rev-vdW-DF2//r2SCAN+rVV10 run on TiN(100) (clean surface), (2,4-dimethylpentadienyl)(ethylcyclopentadienyl)ruthenium adsorbed on a full inhibitor layer of acetic acid (bound by AcOH → C2H3O2* + ½ H2; 5.6 per nm²), less one molecule per cell,, 1.78 nm² supercell (remark: not checked against measurements) finished: molecular adsorption energy (negative if bound) = -1.01 eV
DFT-r2SCAN run on interstitial H in amorphous In-Ga-Zn oxide (In:Ga:Zn = 4:1:1), charge +1, as a hydroxyl whose O is bonded to Ga at 1.98 Å, Zn at 2.05 Å, In at 2.23 Å, with the next O 1.56 Å from H (remark: a learned potential made the glass; this method's wavenumbers just missed their lab check) finished: harmonic O-H stretch wavenumber = 2598 cm-1, O-H bond length = 1.023 Å, Bader charge of H = 0.63 e
HSE06-D3(BJ)//r2SCAN+rVV10 run on F-terminated Si(100)-(2×1) (one F per dimer atom), etch step (*Si)CF3 + HF(g) → *SiF + CHF3(g) (HF breaking the last C-Si back bond; once the site has reacted with 2 F2; C in place of the reacting Si atom), 1.18 nm² surface cell (remark: its k-points omit Γ, so the gap may be too wide) finished: computed gap of the thin slab with its surface states (before the step) = 2.06 eV, highest occupied level of the slab (before the step, relative to vacuum) = -7.23 eV, lowest unoccupied level of the slab (before the step, relative to vacuum) = -5.17 eV, computed gap of the thin slab with its surface states (at the transition state) = 1.87 eV
LAK on r2SCAN geometries run on amorphous In-Ga-Zn-O (In:Ga:Zn = 3:1:2), O atom (bonded to 1 In and 3 Zn; 3.78 Å from the defect) at interstitial H (charge -1; as H on metal; nearest metals Ga at 1.6 Å, In at 2.2 Å, Zn at 3.2 Å, Zn at 3.3 Å and Zn at 3.3 Å) (remark: such values missed their lab check; a learned potential made the glass; usually not the lowest form at this charge; the sign means little, as η is near 1) finished: quadrupole coupling C_Q of ¹⁷O = 2.75 MHz
r2SCAN-D4//ωB97X-D3(BJ) run on gas-phase electron-impact dissociative ionization TaCl4I + e⁻ → Cl⁺ + TaCl3I + 2e⁻ (remark: not checked against measurements) finished: thermochemical threshold energy at 0 K = 16.74 eV
PBEsol Born charges run on amorphous SiO2 with a surface OH density of 4.1 nm⁻², cell's unreacted O-H bonds (2, held in place) around the step O-H* + (O)2HfCl2* → (O)3HfCl* + HCl (earlier: HfCl4 binds at O-H and loses Cl as HCl, then the grafted group loses Cl as HCl to another O-H), cell area 1.5 nm² (remark: not checked against measurements; one small patch, and a learned potential made the glass; rough, from few k-points) finished: summed infrared intensity of their stretches (before the step, field normal to the surface) = 14 km/mol
r2SCAN+rVV10//rev-vdW-DF2 run on CH2CCH adsorbed on Ru(10-11) (remark: the same calculation in rev-vdW-DF2 missed its lab check) finished: formation energy (against CH4(g) and H2(g)) = 2.16 eV
RPBE//rev-vdW-DF2 run on CH3N(CH2)CH2C(CH3)(O)O/Cu(111) (remark: the same calculation in rev-vdW-DF2 missed its lab check) finished: formation energy (against CH4(g), NH3(g), H2O(g) and H2(g)) = 8.59 eV